Calculated properties

crystal, space group, system, functional, remark, result
BiRuO3, R3c, -1.2% uniaxial strain along [0001], TPSS, -, DOS within ~0.2 eV of E_F 0.616 states/eV per atom
ScVPSb, "P6₃mc, No. 186", at 5 GPa, PBE, -, relative volume variation -4.321 %
KLaSn₂O₆, "P4/mmm, No. 123", +2% uniaxial strain along [001], PBEsol, -, average Poisson strain -0.482 %
Li2TaNbO6, R3, +3% uniaxial strain along [1-100], PET-OMAD-S+D3(BJ) (machine-learned potential), -, energy relative to the unstrained structure 5.231 meV/atom; uniaxial stress σ (positive in tension) 5.294 GPa
InSbCl₃I₃, "P3, No. 143", on the lattice of BiSbCl3I3, HSE06@PBE, -, "calculated direct gap E_g,dir 3.008 eV"
In₃Ga₄AlTe₈, "P3m1, No. 156", -, PBEsol+D3(BJ), -, calculated band gap E_g 0.2 eV
TiReS₂Se₂, "P-6m2, No. 187", -, PBE+D3(BJ), -, lattice parameter along the a axis 3.309 angstrom; c-axis length 11.72 angstrom; mass per unit volume 6.816 g/cm3; average nearest-neighbor distance 2.473 angstrom; shortest Re–neighbor distance in the first coordination shell 2.518 angstrom; largest Re–ligand distance in the first coordination shell 2.518 angstrom
LaPb₂TaO₆, "C2/m, No. 12", +1.5% biaxial strain in the (001) plane, MACE-MPA-0 (machine-learned potential), -, energy relative to the unstrained structure 2.803 meV/atom; mean in-plane stress σ_∥ (positive = tensile) 1.831 GPa
CsRbPdIBr₅, "Imm2, No. 44", -, rSCAN, -, "calculated direct gap E_g,dir 0.520 eV"
GaAl₂As₂Sb, "P3m1, No. 156", -, LDA, -, lowest optical phonon frequency at Γ (imaginary shown as negative) 48.05 1/cm
MgHgZn2, Fm-3m, -, PET-OMat-S (machine-learned potential), -, mean atomic volume 18 Å³/atom
Ru₅CuAl₆, "Cmmm, No. 65", -1.2% uniaxial strain along [001], PBEsol, -, largest Al–ligand distance in the first coordination shell 3.123 angstrom; average Poisson strain 0.357 %
PdIn, "P-3m1, No. 164", -, PBE, -, mean atomic volume 20 Å³/atom
Na2O, Pnma, +1% uniaxial strain along [100], LDA, -, conduction-band effective mass 0.28 m_0
Ga₆InAs₃Sb₄, "R3m, No. 160", -, r²SCAN, doubtful: it includes the strain energy of another functional's geometry, E_f -0.3 eV per atom
WMoTe4, P-6m2, -, LDA, -, mean atomic volume 24 Å³/atom